Calculated properties

r2SCAN predicts that Zr4Co2In4Sn(001) surface in P2/m (outermost layer half a layer of Sn, subsurface ZrIn) has an out-of-plane displacement of outer tin atoms (positive away from the slab centre) of -0.01 Å.
r2SCAN predicts that YBiO3(100) surface in Pnma (outermost layer 2 O, subsurface O) has an out-of-plane displacement of outer oxygen atoms (positive away from the slab centre) of -0.23 Å.
r2SCAN predicts that the (011) surface of Sr2Pt2Cd in Immm (ending in half a plane of Cd over Pt) has an out-of-plane displacement of outer cadmium atoms (positive away from the slab centre) of -0.09 Å.
r2SCAN gives ZrNbCo2(100) surface in P21/m (outermost layer ZrNb, subsurface 2 Co) an out-of-plane displacement of outer zirconium atoms (positive away from the slab centre) of -0.03 Å and an out-of-plane displacement of outer niobium atoms (positive away from the slab centre) of -0.12 Å.